DFT results

Zn2Si2SbAs3 (space group C2); r2SCAN+rVV10; theoretical bandgap 1.01 eV